Simulation summary

cubic Ge1 N1 Sc3 (Pm-3m, no. 221) was studied in PET-OMat-S (machine-learned potential), where its volume equals 16.7 Å³ per atom.
matlockite-type BiOBr (-1.5% biaxial strain in the (001) plane) was studied in G0W0+BSE, where its median energy of the optical transitions equals 5.643 eV.
cubic Hf1 Na1 Nb1 O6 Sr1 (F-43m, no. 216) was studied in DFT-PBEsol, where its electron effective mass equals 0.48 electron masses.
Sc2OsNi (P4/mmm) was studied in HSEsol, where its bulk modulus equals 148 GPa.
Co2Se (Cmcm) was studied in r2SCAN+rVV10, where its density of states within about 0.2 eV of the Fermi level equals 0.848 states/eV per atom, its spin polarisation near the Fermi level equals -34.81 % and its largest spin moment on one atom equals 1.716 μB.
hexagonal Co2 Ir3 Mo1 (P-6m2, no. 187) was studied in DFT (LDA), where its density of states within about 0.2 eV of the Fermi level equals 1.060 states/eV per atom, its spin polarisation near the Fermi level equals -6.02 % and its largest spin moment on one atom equals 1.524 μB.
monoclinic Ga3 Ir2 Mg2 (C2/m, no. 12) (+2.4% biaxial strain in the (001) plane, other dimensions held) was studied in DFT-r2SCAN, where its calculated band gap equals 0.00 eV.
rhombohedral Hf3 Se8 Ti1 (R-3m, no. 166) was studied in BEEF-vdW, where its volume equals 27.2 Å³ per atom.
rhombohedral Co2 I1 Li1 O6 (R3, no. 146) (-0.75% biaxial strain in the (10-10) plane) was studied in DFT-r2SCAN, where its volume equals 9.7 Å³ per atom.
triclinic As3 Cd4 P5 (P1, no. 1) was studied in DFT-HSE06, where its lattice constant a equals 5.351 Å, its lattice constant b equals 5.540 Å, its lattice constant c equals 10.11 Å, its density equals 4.596 g/cm³ and its mean distance to the nearest neighbour equals 2.359 Å.
Y3Cu4Ge4 (Immm) was studied in DFT-r2SCAN, where its elastic Debye temperature equals 411.1 K.
Ti5Ta (P-62m) (+1.2% uniaxial strain along [0001]) was studied in DFT-r2SCAN, where its mean transverse strain equals -0.336 %.
Within DFT-HSE06, vacancy-ordered double perovskite Cs2TeBr6 (+1.5% uniaxial strain along [001]) (remark: doubtful) is found to have a hole mass (harmonic mean over directions) of 1.776 m_e.
Within rev-vdW-DF2, an ultrathin sheet of Bi2 S1 Sb2 Te5 is found to have an electron affinity of 4.57 eV.
Within PET-MAD-S 1.6 (machine-learned potential), trigonal Hg1 S5 Se1 Zn5 (P3m1, no. 156) (-1.6% uniaxial strain along [0001]) is found to have a volume of 21.0 Å³ per atom.
trigonal Al1 Cu1 Ni1 Ti1 (P-3m1, no. 164) was studied in DFT-PBEsol, where its lowest optical phonon at the zone centre (negative if imaginary) equals 110.1 cm⁻¹.
Within HSE06+D3, SbNS2Cl6 (Immm) (at 4 GPa) is found to have a calculated smallest direct gap of 2.411 eV.
trigonal As1 Be1 Ca1 H1 (P3m1, no. 156) (on the lattice of CaBePH) was studied in r2SCAN+SOC, where its electron effective mass equals 0.54 electron masses.
Within DFT (LDA), CoCuO4 (I41md) is found to have a magnetic moment of 0.31 μB per atom.
monoclinic C4H8N12S6 (P21/c, no. 14) was studied in HSE06+D3(BJ), where its calculated smallest direct gap equals 1.191 eV.
cubic Au4 Pd1 Y1 (F-43m, no. 216) was studied in DFT-r2SCAN, where its lattice constant a equals 7.708 Å, its density equals 14.26 g/cm³ and its mean distance to the nearest neighbour equals 2.875 Å.
Within DFT-PBEsol, trigonal C3 Nb2 Ta4 (P3m1, no. 156) is found to have a density of states within about 0.2 eV of the Fermi level of 0.250 states/eV per atom, a shear modulus (Hill average) of 136.3 GPa, a Young's modulus (Hill average) of 348.0 GPa, an elastic constant C11 of 473.6 GPa, an elastic constant C12 of 161.1 GPa and an elastic constant C13 of 142.4 GPa.
Ga4NAs2P (R3m) was studied in DFT-r2SCAN, where its formation energy equals -0.29 eV per atom.
rhombohedral Ca1 Se3 Te1 Zn3 (R3m, no. 160) was studied in DFT-PBEsol, where its density equals 4.704 g/cm³, its mean distance to the nearest neighbour equals 2.497 Å, its lattice constant a equals 4.166 Å, its lattice constant c equals 42.32 Å and its mean distance from the Ca site to its 4 nearest neighbours equals 2.812 Å.
monoclinic Ag3 La1 Y1 Zn1 (Cm, no. 8) (+1% biaxial strain in the (100) plane) was studied in DFT-PBEsol, where its calculated band gap equals 0.00 eV.
hexagonal Co1 Sb1 Sr1 (P63/mmc, no. 194) (on the lattice of SrPdSb) was studied in SevenNet-0 (machine-learned potential), where its elastic constant C44 equals 18.65 GPa, its Poisson's ratio (Hill average) equals 0.270, its longitudinal speed of sound in a polycrystal equals 3.286 km/s, its transverse speed of sound in a polycrystal equals 1.844 km/s and its elastic Debye temperature equals 201.9 K.
Within r2SCAN+rVV10, orthorhombic Cd1 Se1 (Cmcm, no. 63) is found to have a calculated smallest direct gap of 0.947 eV. In the lab, Cd1 Se1 (P63mc) shows a band gap of 1.7 eV (bulk).
Within PBEsol+DMFT, tetragonal Fe1 Ga1 Mn2 (P4/mmm, no. 123) is found to have a largest lasting moment of a d shell in the paramagnet of 2.080 μB and a largest instantaneous moment of a d shell of 2.738 μB.
Within DFT-PBEsol, La2RhIn4Pb2 (I4/mmm) is found to have a volume of 26.2 Å³ per atom.
Within rVV10, trigonal Mo2 Se8 Ti1 W1 (P3m1, no. 156) (+2.4% uniaxial strain along [11-20]) is found to have a density of states within about 0.4 eV of the Fermi level of 0.198 states/eV per atom, an energy relative to the unstrained cell of 4.907 meV/atom and a uniaxial stress, positive in tension of 2.959 GPa.
tetragonal Ga8 Ru1 U2 (P4/mmm, no. 123) (+1.6% uniaxial strain along [001]) was studied in DFT-HSE06 (remark: not the ground state), where its density of states within about 0.4 eV of the Fermi level equals 0.316 states/eV per atom and its spin polarisation near the Fermi level equals -3.12 %.
cubic Mo1 Os1 Ta2 (Fm-3m, no. 225) (+4.5% biaxial strain in the (111) plane) was studied in DFT-HSE06, where its density of states within about 0.2 eV of the Fermi level equals 0.107 states/eV per atom.